## InGaZnO₄ with an amorphous structure, O atom (neighbours Ga at 1.88 Å (which has 3 O), Zn at 1.97 Å (4 O), Zn at 2.03 Å (5 O), In at 2.20 Å (5 O); 3.29 Å from the defect) at an O vacancy holding one H (charge 0; as H on metal; the missing O was bonded to 1 In, 1 Ga and 2 Zn; nearest metals Zn at 2.0 Å, Zn at 2.0 Å, Ga at 2.5 Å, In at 2.6 Å and Ga at 3.3 Å)
LAK on r2SCAN geometries results
remark: a learned potential made the glass; this form is never the stable one in HSE06
s contribution to the local spin moment in the PAW sphere: 0.006 electrons
l = 1 projected spin population in the atom's PAW augmentation sphere: 0.052 electrons